rock-salt ZrN in Fm-3m by r2SCAN → logarithmic mean energy of the phonons that couple in r2SCAN 29.4 meV, London penetration depth without defects in r2SCAN 30 nm, coherence length without defects in r2SCAN 56 nm, spread of the superconducting gap over the Fermi surface in r2SCAN 46 %, product of λ and the phonons' mean square energy in r2SCAN 1221 meV²
HfTa2 in P63/mmc, (10-10) surface by r2SCAN → work function 3.96 eV
Ba₃NiO₄ (barium nickel oxide) in R3c by HSE06 → calculated least direct gap 3.65 eV, calculated band gap with spin-orbit coupling 3.55 eV
defect chalcopyrite CdIn2Te4 in I-4 by r2SCAN+rVV10 → lattice thermal conductivity in its best direction at 300 K by the Boltzmann equation in r2SCAN 2.83 W/(m K)
GdInSe₂ (gadolinium indium selenide) in R3̄m by r2SCAN → net moment 0.00 μB per atom
La₂Cu₂Ga intermetallic in Immm by PBEsol → phonon-limited resistivity at 300 K along the best direction 83.07 μΩ cm, ratio of the highest to the lowest resistivity by direction 1.75, phonon-limited resistivity at 77 K by Ziman's formula 26.34 μΩ cm, rise of the phonon-limited resistivity with temperature at 300 K 0.339 % per K, Drude lifetime of the electrons at 300 K 2.8 fs, plasma energy in PBEsol 3.91 eV
NiVO₃ (nickel vanadium oxide) in P1̄ by r2SCAN+U → largest atomic moment 1.65 μB, magnetisation 0.00 T, lead of parallel spins over the best other order -31 meV per magnetic atom
Sr2ScGaO5 in Ima2 by HSE06 → calculated band gap 4.53 eV